Simulation summary

Within MACE-MPA-0 (machine-learned potential), the (110) facet of In (indium) (I4/mmm) (slab thickness = 4.9 Å) (remark: doubtful) is found to have a surface formation energy of 0.41 J/m^2. Measurements on In (I4/mmm) find a mean surface energy of 0.63 J/m² (generally measured just below melting point).
Within GGA-PBEsol, the (10-10) surface of HfZr2CN2 (P-3m1) (11.2 Å film) is found to have a surface formation energy of 2.96 J/m^2.
the θ-tantalum nitride(11-20) surface (P-6m2) (slab thickness = 10.2 Å) was studied in GGA-PBEsol, where its surface formation energy equals 3.47 J/m^2.
The (100) surface of NaAlSi (P4/nmm) (4.1 Å film) was studied in RPBE (remark: doubtful: it includes the strain energy of another functional's geometry), where its surface formation energy equals 0.55 J/m^2.
Within GGA-PBEsol, the Ga$_{3}$AlAs$_{4}$(010) surface (Cm) (slab thickness = 8.1 Å) (remark: doubtful: it includes the strain energy of another functional's geometry) is found to have a surface formation energy of 0.62 J/m^2.
The (0001) facet of Fe$_{2}$O$_{3}$ (ferric oxide) (R-3c) (slab thickness = 8.8 Å) was studied in GGA-PBEsol, where its surface formation energy equals 1.45 J/m^2. Experimentally, Fe2O3 (haematite, R-3c) has a mean surface energy of 1.357 J/m² (surface free energy in vacuo).
Within revPBE, the AuYS$_{2}$(11-20) surface (P3m1) (slab thickness = 8.8 Å) (remark: doubtful: it includes the strain energy of another functional's geometry) is found to have a surface formation energy of 0.19 J/m^2.
the HgGeSe$_{2}$(100) surface (Pmn2$_{1}$) (slab thickness = 5.9 Å) was studied in GGA-PBE, where its surface formation energy equals 0.26 J/m^2.